Simulation summary

r²SCAN run on Na2Li2RuO4 (sodium lithium ruthenium oxide) (C2/m, no. 12), Li-site Ni (Ni(Li)), 1-in-6 replacement (remark: not the ground state) finished: unit-cell parameter a = 10.62 Å, b lattice parameter = 3.184 Å, lattice parameter c = 7.514 Å, doped-site bond distance d_avg, averaged over the 4 nearest neighbours = 1.956 Å, volume change per atom = 1.231 %
HSE06 run on MgAg2SiSe4 (I-42m, no. 121), Ag-site Cu (Cu(Ag)), 10% Cu-doped finished: unit-cell parameter a = 5.771 Å, lattice parameter c = 11.99 Å, doped-site bond distance d_avg, averaged over the 4 nearest neighbours = 2.470 Å, volume change per atom = -1.253 %
r²SCAN run on Ba6NiCu (P-31c), Au substituting for Ni, 1 in 4 finished: unit-cell parameter a = 7.884 Å, lattice parameter c = 15.14 Å, doped-site bond distance d_avg, averaged over the 6 nearest neighbours = 3.266 Å, volume change per atom = 1.317 %
r²SCAN run on Al6C3N2 (R-3m), Re substituting for Al (next to 1 N), 1 in 24 finished: unit-cell parameter a = 3.267 Å, lattice parameter c = 40.08 Å, mean dopant–nearest-neighbour distance = 1.871 Å, volume change per atom = 0.232 %